First-principles data

With HSE06, we obtain for Cu2ZnSnSe3S (P1) a calculated direct band gap of 1.02 eV, a crystallographic density D$_{x}$ of 5.33 g/cm³ and an E$_{hull}$ (compound itself excluded from the hull) of 4 meV/atom. Measurements on Cu2ZnSn(S0.25Se0.75)4 (alloy, kesterite, I-4) find an optical gap of 1.1 eV (film, solar cell absorber, S/(S+Se) ratio by EDS, external quantum efficiency).